{"compound": "amorphous InGaZnO4 quenched at 270 K/ps", "system": "96 O atoms, melt-quench model no. 4, without defects", "method": "r2SCAN", "remark": "not checked against measurements; a learned potential made the glass", "mean initial-state O 1s binding-energy shift (of the 5 bonded to 1 In and 3 Ga, relative to the mean of all) [eV]": 0.25, "mean initial-state O 1s binding-energy shift (of the 7 bonded to 1 In, 1 Ga and 1 Zn, relative to the mean of all) [eV]": -0.27, "mean initial-state O 1s binding-energy shift (of the 7 bonded to 1 In, 1 Ga and 2 Zn, relative to the mean of all) [eV]": 0.12, "mean initial-state O 1s binding-energy shift (of the 5 bonded to 1 In and 3 Zn, relative to the mean of all) [eV]": -0.14}